DFT results

β-Si3N4 in P63/m, Hf on Si's site next to a vacancy of N, charge -2, spin 1/2, on the N site with 3 Si at a mean 1.74 Å, about Cs symmetry, nucleus: Si with 4 N at 1.71 to 1.75 Å, 5.2 Å from the atom with the most spin, mean of 2 alike
functional: r²SCAN on HSE06 geometries
remark: the isotropic part lacks core polarization
isotropic hyperfine interaction with the ²⁹Si nucleus: -5.41 MHz
²⁹Si anisotropic hyperfine parameter b (with A∥ = a + 2b): -0.47 MHz

a-InGaZnO (In:Ga:Zn = 1:4:1), Ga atom (neighbours O at 1.89, 1.93, 1.95, 2.01 and 2.28 Å; H at 1.77 Å; nearest metal Ga at 2.97 Å; 1.77 Å from the defect) at interstitial H (charge -1; as H on metal; nearest metals Ga at 1.8 Å, In at 1.9 Å, Ga at 2.2 Å, Ga at 3.2 Å and Ga at 3.3 Å)
functional: LAK ΔSCF on r²SCAN geometries
remark: not checked against measurements; a learned potential made the glass; usually not the lowest form at this charge; includes a lasting rearrangement of the glass; without the cell's charged background, about 0.2 eV higher per unit of positive charge
ΔBE(Ga 2p) relative to the Ga mean in the defect-free film: -0.29 eV

the aqueous cleavage of the Si-O bond of Si(OSiH3)(OH)2-OSiH3 (a cluster model of SiO2) by HF2⁻, 6 further explicit waters, etchant at 1 mol/L, associative path
functional: ωB97M-V/SMD//B3LYP-D4
remark: this method missed its lab check
gas-phase electronic term ΔE‡_gas of the Gibbs energy of activation at 25 °C: -46.5 kJ mol⁻¹
implicit solvation term in ΔG‡ (25 °C): 16.1 kJ mol⁻¹
zero-point energy contribution to the Gibbs free energy of activation at 25 °C: 12.5 kJ mol⁻¹
thermal enthalpy contribution to the Gibbs free energy of activation at 25 °C: -3.5 kJ mol⁻¹
-TΔS term in the Gibbs free energy barrier at 25 °C: 65.0 kJ mol⁻¹

α-cristobalite SiO2(101) with 4.9 single silanols per nm², band of the O-H stretch of hydrogen-bonded OH bonded to Hf and Si (one mode per cell) at the reacting site before the step O-HfCl3* + H → O-HfCl2* + HCl (earlier: HfCl4 binds at O-H and loses Cl as HCl), 1.6 nm² cell
functional: rev-vdW-DF2
average bond length for the stretching mode: 0.990 Å

a-InGaZnO (In:Ga:Zn = 1:1:4), In atom (bonded to 6 O; 3.54 Å from the defect) at an O vacancy with one H 3.6 Å away (charge -1; as H on metal; the missing O was bonded to 2 In and 2 Zn; the metals nearest to the vacant site are In at 1.8 Å, In at 2.1 Å, Zn at 2.3 Å, Zn at 2.4 Å and In at 3.5 Å)
functional: HSE06 on r²SCAN geometries
remark: such values missed their lab check, which had only other elements; a learned potential made the glass; it may ionize in a larger cell; metals trap two of the electrons, and in HSE06 such forms are almost never as stable as charge +1; the sign means little, as η is near 1
C_Q(¹¹⁵In): -204 MHz

a-InGaZnO (In:Ga:Zn = 3:2:1), O atom (bonded to 2 In and 1 Ga; 1.71 Å from the defect) at interstitial H (charge +1; as a hydroxyl; nearest metals In at 2.4 Å, In at 2.6 Å, Ga at 3.0 Å, In at 3.1 Å and In at 3.3 Å)
functional: LAK on r²SCAN geometries
remark: such values missed their lab check; a learned potential made the glass
nuclear quadrupole coupling constant C_Q of ¹⁷O: 1.38 MHz

monoclinic hafnium(IV) oxide, calcium atom occupying a hafnium lattice site paired with a nitrogen atom occupying an oxygen lattice site, charge +2, spin 1/2, on the O site with 3 Hf at a mean 2.08 Å, about C1 symmetry, nucleus: Hf with 6 O at 2.01 to 2.24 Å, 3.14 Å from the atom with the most spin
functional: r²SCAN on HSE06 geometries
Voronoi spin population of the atom: 0.010 electrons

a-InGaZnO (In:Ga:Zn = 2:1:3), O atom (bonded to 2 Ga and 1 Zn; 2.98 Å from the defect) at interstitial H (charge +1; as a hydroxyl; nearest metals In at 2.7 Å, In at 2.8 Å, Zn at 2.8 Å, Zn at 2.8 Å and Ga at 3.1 Å)
functional: HSE06 on r²SCAN geometries
remark: such values missed their lab check; a learned potential made the glass; includes a lasting rearrangement of the glass
nuclear quadrupole coupling constant C_Q of ¹⁷O: 4.99 MHz

gaseous Mo(GeH3O)(OH)Cl2
functional: ωB97M-V//ωB97X-D3(BJ)
ground-state multiplicity: 3

bare Ge(100), with buckled dimers (p(2×2)), reaction SiH2(NEt2)2 → SiH2(NEt2)* + NEt2* (dissociative adsorption), 1.28 nm² cell
functional: r²SCAN+rVV10
zero-point energy correction to the adsorption energy before reaction: 0.02 eV
ZPE contribution to the overall reaction energy, from the separated reactants to the product: -0.02 eV

SiH₃SiH₂ on Co/Si-terminated CoSi(100) with preadsorbed acac (2.6 nm⁻²), 1.56 nm² cell, acac: acetylacetonate
functional: rev-vdW-DF2
shortest Si–Co bond length between adsorbate and surface: 2.26 Å
shortest Si-Si bond length at the adsorbate/surface interface: 2.73 Å
shortest H–Co bond length between adsorbate and surface: 1.54 Å
max. Si-H bond length (adsorbate): 1.82 Å
Si–Si bond length in the adsorbate: 2.40 Å

amorphous In-Zn-O with In:Zn = 1:5, Zn atom (neighbours O at 1.95, 1.98 and 1.99 Å; H at 1.61 Å; nearest metal Zn at 2.82 Å; 1.61 Å from the defect) at interstitial H (charge -1; as H on metal; nearest metals Zn at 1.6 Å, Zn at 1.7 Å, Zn at 2.4 Å, Zn at 2.5 Å and In at 3.1 Å)
functional: r2SCAN
remark: not checked against measurements; a learned potential made the glass; usually not the lowest form at this charge; without the cell's charged background, about 0.2 eV higher per unit of positive charge; with the core hole its sign may differ
Zn 1s binding energy shift without final-state effects, relative to the Zn average in the defect-free film: 0.23 eV
initial-state Zn 1s core-level binding energy shift relative to the same atom in the defect-free structure: -0.10 eV